Calculated properties

B11 TiAg (P4/nmm, no. 129) was studied in revPBE, where its N(E) within ~0.2 eV of EF equals 0.624 states/eV per atom.

ordered Si0.5Sn0.5 (Fm-3m, no. 225) was studied in optB88-vdW, where its N(E) within ~0.2 eV of EF equals 0.571 states/eV per atom, its average vF equals 12.30 10⁵ m/s, its Hill-averaged shear modulus GH equals 23.31 GPa, its E_VRH equals 61.23 GPa, its relative energy E_rel (reference: R-3m structure) equals 184.3 meV/atom and its VRH Poisson's ratio equals 0.313.

Within LDA, NaTl-type LiCd (Fd-3m, no. 227) is found to have a N(E) within ~0.2 eV of EF of 0.308 states/eV per atom and an average vF of 10.68 10⁵ m/s.

WCrB8 (C2/m) (+2.4% biaxial strain in the (010) plane) was studied in WC, where its N(E) within ~0.2 eV of EF equals 0.105 states/eV per atom.